First-principles data

compound; space group; case; method; remark; result
Co2 Ga3; P-3m1, No. 164; Hg incorporated on the Ga sublattice (Hg_Ga) (11-fold site), 16.7% Hg doping; vdW-DF2; -; DOS within ~0.4 eV of EF 0.862 states/eV per atom
SnGeSi6; P-42m; -; r²SCAN; -; enthalpy of formation 0.08 eV atom⁻¹
In2Al5P2As5; Cm; neutral In interstitial, 42-atom cell; r²SCAN; -; "calculated largest gap near EF 0.772 eV; calculated energy gap between occupied and unoccupied states 0.000 eV"
MnPdTe4; P2/m; -; HSE; -; maximum atom-resolved spin moment 3.786 μB
Mo7 N8 Ti1; P-6m2, No. 187; C incorporated on the N sublattice (C_N) (site 4 of 4), 12.5% C doping; LDA; -; DOS within ~0.4 eV of EF 0.455 states/eV per atom
La2Rh3Zn; R-3m; Al substituting for Zn, 1 in 4; GGA-PBEsol; -; DOS within ~0.4 eV of EF 0.474 states/eV per atom
ZrNbSb; Pnma; (100) surface, 7.3 Å film; optB88-vdW; doubtful: it includes the strain energy of another functional's geometry; surface energy 2.14 J m⁻²
Sr3WO6; R-3; -; mBJ; -; "calculated largest gap near EF 4.348 eV; calculated energy gap between occupied and unoccupied states 4.348 eV"
Ge1 Mn1 Ni1; Pnma, No. 62; (001) surface, slab thickness = 3.5 Å; HSE; doubtful: it includes the strain energy of another functional's geometry; surface energy 1.23 J m⁻²
N3 Rh1 Sr3; P6_3/m, No. 176; neutral vacant N site (Va_N), 28 atoms per supercell; LDA; -; DOS within ~0.4 eV of EF 0.657 states/eV per atom
Ca2 Mg1 Mo1 O6; Fm-3m, No. 225; -; r²SCAN; doubtful; hole effective mass (harmonic mean over directions) 1.301 m₀
Hf10Zn4AlGa; Cmmm; -; OFR2; -; DOS within ~0.4 eV of EF 0.813 states/eV per atom
Te5 V1; Cmcm, No. 63; freestanding sheet, 2 monolayers; rVV10; -; energy of cleavage 0.36 J m⁻²
beryllium diphosphide; C2/c, No. 15; -; HSE; -; "calculated largest gap near EF 1.545 eV; calculated energy gap between occupied and unoccupied states 1.545 eV"
As1 Hf1 Rh1; P-62m, No. 189; (10-10) surface, slab thickness = 5.7 Å; GGA-PBEsol; -; surface energy 2.11 J m⁻²
F6 Na1 Re1; Fm-3m, No. 225; (001) surface, slab thickness = 8.4 Å; HSE; -; maximum atom-resolved spin moment 1.102 μB
Nb3Co; Pm-3n; -; LDA (VWN); -; DOS within ~0.4 eV of EF 1.073 states/eV per atom
Ag1 Pd12 Y3; P4/mmm, No. 123; neutral vacant Y site (Va_Y) (site 1 of 2), 32 atoms per supercell; r²SCAN; -; "average nearest-neighbor outward relaxation at the defect site -0.084 Å; greatest distance moved by any host atom 0.165 Å"
Fe1 Mo1 Pt14; P4/mmm, No. 123; neutral antisite Mo on the Pt sublattice (Mo_Pt) (site 3 of 5), 32 atoms per supercell; r2SCAN+rVV10; -; "DOS within ~0.4 eV of EF 0.898 states/eV per atom; spin polarization near the Fermi level -0.75 %; maximum atom-resolved spin moment 3.606 μB"
Ag2 Cl6 Rh1; R-3, No. 148; freestanding sheet, 1-layer-thick film; HSE06+D3(BJ); doubtful: it includes the strain energy of another functional's geometry; enthalpy of formation -0.52 eV atom⁻¹
Ru2RhAl3; P4/mmm; Au substituting for Rh, 1 in 4; MACE-MPA-0 (machine-learned potential); -; substitution energy E_sub 1.21 eV
Hf2ZrNbN4; R-3m; -; PET-OMat-S (machine-learned potential); -; lowest zone-center optical phonon frequency (negative if imaginary) 84.57 cm^-1
Ga8P5As3; P1; neutral P-on-As antisite (site 2 of 3), 32-atom cell, from the pure elements; LDA; doubtful: it includes the strain energy of another functional's geometry; E_form -0.15 eV
Ta3NbC2N2; P-6m2; (11-20) surface, 7.4 Å film; r2SCAN+SOC; -; DOS within ~0.2 eV of EF 0.556 states/eV per atom
Nb1 Pd1 Si1; Pnma, No. 62; -; r2SCAN+D3(BJ)-ATM; -; calculated bandgap 0.00 eV
Ag4 Ba1 Mg6; P-6m2, No. 187; neutral vacant Mg site (Va_Mg) (11-fold site), 33 atoms per supercell; N12; -; DOS within ~0.4 eV of EF 0.530 states/eV per atom
Ba1 Se3 Sr3 Te1; Pmmm, No. 47; -; MACE-MPA-0 (machine-learned potential); -; V/N 34.5 A^3/atom
Al1 Li1 O6 Si2; C222, No. 21; Hg incorporated on the Al sublattice (Hg_Al), substituted fraction x = 1/4; WC; -; "total magnetization of the cell 1 μB; maximum atom-resolved spin moment 0.171 μB"
Ca2 Mo1 N3; P-1, No. 2; (001) surface, slab thickness = 11.8 Å; r²SCAN; -; E_vac − E_CBM 2.76 eV
Mn1 Pd2 Te4; I4_1/amd, No. 141; As incorporated on the Te sublattice (As_Te), substituted fraction x = 1/16; GGA-PBEsol; -; "a 7.793 Å; lattice parameter c 10.99 Å; ⟨dNN⟩ (dopant site, 4-fold coordination) 2.499 Å; atomic volume change ΔΩ/Ω0 -1.768 %"
In3AlP3As; R3m; neutral P vacancy (site 5 of 6), 48-atom cell; r²SCAN; -; "average nearest-neighbor outward relaxation at the defect site -0.009 Å; greatest distance moved by any host atom 0.744 Å"
bismuth tellurochloride; P6_3mc, No. 186; freestanding sheet, 2 monolayers; PET-OMAD-S+D3(BJ) (machine-learned potential); -; energy of cleavage 0.49 J m⁻²